{"formula": "tetragonal Ba₂SrTi₃O₉", "sg": "P4mm, #99", "case": "neutral V_Ti defect (site 2 of 3), 30-atom cell, from the pure elements", "xc": "LDA", "defect formation energy [eV]": 15.60}
{"formula": "cubic Hf₃InN₄", "sg": "Pm3̄m, #221", "case": "neutral V_N defect (next to 6 Hf), 32-atom cell, from the pure elements", "xc": "PBE", "remark": "doubtful", "defect formation energy [eV]": 2.98}
{"formula": "rhombohedral Al₄HfZrC₅", "sg": "R3m, #160", "case": "neutral Hf_Al defect (site 2 of 4), 33-atom cell, from the pure elements", "xc": "PET-MAD-S 1.6 (machine-learned potential)", "defect formation energy [eV]": -0.25}
{"formula": "Hf3ZrO8", "sg": "P-42m", "case": "neutral O vacancy (10-fold site), 24-atom cell, from the pure elements", "xc": "PBEsol", "defect formation energy [eV]": 6.19}